WH (space group P63/mmc), -3% biaxial strain in the (0001) plane by HISS+SOC => volume 8.3 A^3/atom
SrCuNiP2 (space group I-4m2, No. 119) by HSE06 => calculated band gap 0.00 eV